Simulation summary

- (11-20) surface of wurtzite (P63mc) GaN, unpassivated, minimum-energy termination among those tried: r2SCAN+rVV10 (remark: not checked against measurements) surface formation energy 2.19 J/m2
- antipolar orthorhombic Hf0.5Zr0.5O2 (201) surface, space group Pbca, long axis a, with water at a chemical potential of -1.0 eV from a free molecule's energy at 0 K, lowest termination found: r2SCAN+rVV10 (remark: this method missed its lab check) surface formation energy 1.23 J/m2